First-principles data

| Formula | Space group | System | Theory | Shortest distance from Hf to its first shell of neighbours [Å] | Longest distance from Hf to its first shell of neighbours [Å] |
|---|---|---|---|---|---|
| tetragonal Hf1 O9 Sr3 Ti2 | P4/mmm | +2.25% [100]/[001] shear strain | DFT (PBE) | 2.014 | 2.109 |
| monoclinic ordered Hf0.25Zr0.5Ti0.25O2 | P2 | - | DFT (r2SCAN) | 2.024 | 2.141 |
| monoclinic Hf2 Se3 Te3 Zr1 | Cm | - | PBE+D3(BJ) | 2.653 | 2.886 |
| monoclinic ordered SrHf0.5Zr0.5N2 | C2/m | - | DFT (PBEsol) | 2.242 | 2.245 |
| monoclinic ordered Hf1.5Ti0.5NbN3 | C2/m | - | DFT (r2SCAN) | 2.157 | 2.235 |
| monoclinic Hf3 N6 Ti1 Zr2 | C2/m | - | DFT (r2SCAN) | 2.191 | 2.300 |
| HfGeSi4N8 | Pm | - | DFT (PBEsol) | 1.946 | 2.020 |